When La7GeP5 in Cmcm is calculated with r²SCAN+rVV10 (remark: metallic, and in good metals electrons carry most of the heat), the bulk over shear modulus is 1.88, the longitudinal sound speed is 4.63 km/s, the transverse sound speed is 2.58 km/s, the mean sound speed is 2.88 km/s, the Debye temperature is 279 K and the minimum lattice thermal conductivity is 0.58 W/(m K).